Calculated properties

[r2SCAN ΔSCF on r2SCAN+rVV10 geometries] adsorbate-free Co(0001), surface Co atom (bonded to 9 Co, and to N of the adsorbate; 0.2 Å above the adsorbate-free surface's top heavy atom) beside intact adsorbed 1,2,4-triazole, coverage = 1.19/nm2 (remark: its lab check passed, but had no case like this; about the mean of a spin-split line): Co 2p3/2 CLS relative to the substrate component = -0.05 eV, initial-state term of ΔEB(Co 2p3/2) relative to the substrate line = -0.17 eV, final-state contribution to the Co 2p3/2 core-level shift relative to the substrate peak = 0.12 eV